First-principles data

formula, case, functional, remark, result
adsorbate-free amorphous HfO2, "reaction Ru(tmm)(CO)3 → Ru(tmm)(CO)2* + CO (Ru(tmm)(CO)3 = tricarbonyl(trimethylenemethane)ruthenium) at a full inhibitor layer of aniline (bound by aniline → C6H6N* + H*; 1.7 per nm²), less one molecule per cell,, lateral cell area: 1.19 nm²", optB88-vdW//r²SCAN+rVV10, not checked against measurements; one patch of a glass that a learned potential made; the reference layer relaxed to a lower form, "saddle-point energy relative to the isolated reactants 0.25 eV; surface reaction barrier starting from the adsorbed state 1.36 eV; ΔE‡ shift of the TS level by the inhibitor (inhibited − uninhibited, best site on each) 0.11 eV; energy change of reaction from isolated reactants to adsorbed products -0.15 eV; reaction energy from the separated reactants to the separated products 0.33 eV"
amorphous SiO2 surface with an OH density of 4.1 nm⁻², "reaction O-H* + Ru(EtCp)2 → O-Ru(EtCp)* + EtCpH (Ru(EtCp)2 = bis(ethylcyclopentadienyl)ruthenium) at a full inhibitor layer of octylphosphonic acid (bound by OctPO3H2 + OH* → PC8H18O3* + H2O; 4.1 per nm²), less one molecule per cell,, at a gas pressure of 10 Pa, in a 1.45 nm² simulation cell", transition-state theory on HSE06-D3(BJ)//r²SCAN+rVV10, "not checked against measurements; from a constrained structure, not a true saddle; one patch of a glass that a learned potential made; the reference layer relaxed to a lower form; the separated products may be too high; the slab has a lower form; with estimated vibrations", "log10 of the net rate per site in s⁻¹ at 150 °C, ignoring competing reactions -39.7; log10 of the net rate per site in s⁻¹ at 250 °C, ignoring competing reactions -32.8; log10 of the net rate per site in s⁻¹ at 350 °C, ignoring competing reactions -28.0"
bare TiN(100) surface, "RuO4 adsorbed on a full inhibitor layer of hexafluoroacetylacetone (enol) (bound by Hhfac → C5HO2F6* + ½ H2; 2.8 per nm²), less one molecule per cell,, lateral cell area: 1.78 nm²", rev-vdW-DF2//r²SCAN+rVV10, not checked against measurements; its electronic state is in doubt, ΔE_ads for the molecularly adsorbed state (negative = stable) -6.21 eV
bare Ru(0001) surface, "tricarbonyl(trimethylenemethane)ruthenium adsorbed on a full inhibitor layer of (3-aminopropyl)triethoxysilane (bound by APTES → SiC9H22NO3* + ½ H2; 1.3 per nm²), less one molecule per cell,, at a gas pressure of 10 Pa, in a 1.57 nm² simulation cell", transition-state theory on optB88-vdW//r²SCAN+rVV10, not checked against measurements; with estimated vibrations, "log10 of the equilibrium fractional coverage by the intact molecule at 250 °C, ignoring reactions -5.3"
bare Cu(111) surface, "hydridodimethylaluminium adsorbed on a full inhibitor layer of aniline (bound by aniline → C6H6N* + ½ H2; 5.4 per nm²), at a gas pressure of 10 Pa, in a 1.48 nm² simulation cell", transition-state theory on optB88-vdW//r²SCAN+rVV10, not checked against measurements; with estimated vibrations, "log10 of the equilibrium fractional coverage by the intact molecule at 250 °C, ignoring reactions -7.9"
bare Mo(110) surface, "MoO2Cl2 adsorbed on a full inhibitor layer of tris(dimethylamino)(methyl)silane (bound by SiMe(NMe2)3 → SiC5H15N2* + C2H6N*; 1.3 per nm²), less one molecule per cell,, at a gas pressure of 10 Pa, in a 1.54 nm² simulation cell", transition-state theory on r²SCAN+rVV10, not checked against measurements; with estimated vibrations, "log10 of the equilibrium fractional coverage by the intact molecule at 400 °C, ignoring reactions 0.0"
"bare WC(0001), ending in W", "reaction Ru(tmm)(CO)3 → Ru(tmm)(CO)2* + CO* (Ru(tmm)(CO)3 = tricarbonyl(trimethylenemethane)ruthenium) at a full inhibitor layer of aniline (bound by aniline → C6H6N* + ½ H2; 3.4 per nm²), less one molecule per cell,, 0.88 nm² cell", rev-vdW-DF2//r²SCAN+rVV10, not checked against measurements; the layer has a lower form, energy change of reaction from isolated reactants to adsorbed products -1.80 eV
amorphous Si3N4 surface with 4.3 NH2 nm⁻² and 4.3 NH nm⁻², "reaction N-H* + Ru(EtCp)2 → N-Ru(EtCp)* + EtCpH (Ru(EtCp)2 = bis(ethylcyclopentadienyl)ruthenium) at a full inhibitor layer of (3-aminopropyl)triethoxysilane (bound by APTES → SiC9H22NO3* + H*; 1.7 per nm²), less one molecule per cell,, at a gas pressure of 10 Pa, in a 1.16 nm² simulation cell", transition-state theory on rev-vdW-DF2//r²SCAN+rVV10, not checked against measurements; its edge-sharing tetrahedra may be unusually reactive; one patch of a glass that a learned potential made; the separated products may be too high; the slab has a lower form; with estimated vibrations, E_A (Arrhenius) for volatile product desorption at 250 °C 0.80 eV; log10 of the desorption rate constant of the gaseous product in s⁻¹ at 250 °C 10.7
bare W(110) surface, "reaction WOCl4 → WOCl3* + Cl* at a full inhibitor layer of (dimethylamino)trimethylsilane (bound by SiMe3(NMe2) → SiC5H14N* + ½ H2; 2.0 per nm²), less one molecule per cell,, lateral cell area: 1.48 nm²", rev-vdW-DF2//r²SCAN+rVV10, not checked against measurements, energy change of reaction from isolated reactants to adsorbed products -6.09 eV
adsorbate-free amorphous Al2O3, "reaction RuCp2 → Ru(C5H5)* + C5H5* (RuCp2 = bis(cyclopentadienyl)ruthenium), at a gas pressure of 10 Pa, in a 1.11 nm² simulation cell", transition-state theory on optB88-vdW//r²SCAN+rVV10, r2SCAN+rVV10 missed its lab check on sticking probabilities; a lower path may exist; one patch of a glass that a learned potential made, common logarithm of the rate coefficient for the reverse process (per second) at 250 °C 4.8
"clean c-TaN(100), distorted", "reaction C4H10O3P* + H2O → BuPO3H2 + OH* at a full inhibitor layer of butylphosphonic acid (bound by BuPO3H2 → PC4H10O3* + ½ H2; 5.2 per nm²), at a gas pressure of 10 Pa, in a 1.54 nm² simulation cell", transition-state theory on optB88-vdW//r²SCAN+rVV10, r2SCAN+rVV10 missed its lab check on layers' densities and losses; the ideal slab's distortion is peculiar to this cell; the reference surface relaxed to a lower form, k_B T² d ln k/dT for the reaction from the adsorbed state at 250 °C 0.37 eV; log10 of the forward rate constant from the adsorbed state (s⁻¹) at 250 °C 5.4; lg of the reactive collision probability at the surface at 250 °C -21.1